[r²SCAN+rVV10] Sr2SiSe4 [P2_1/m]: m_e* at 2° from c = 0.37 m₀, electron effective mass along the b axis = 1.0 m₀, m_e* at 2° from the (100) plane normal = 3.4 m₀
[r²SCAN+rVV10] KHfS3 [C2/c]: average net Bader charge per K atom = 0.83 e, average net Bader charge per Hf atom = 2.23 e, average net Bader charge per S atom = -1.02 e
[HSE06] RaReF6 [R-3m]: calculated E_gap = 4.08 eV
[r²SCAN] Ag2AuPS4 [Fmm2]: distance between the nearest phosphorus and sulfur atoms = 2.01 Å, distance between the nearest gold and sulfur atoms = 2.32 Å, distance between the nearest silver and sulfur atoms = 2.54 Å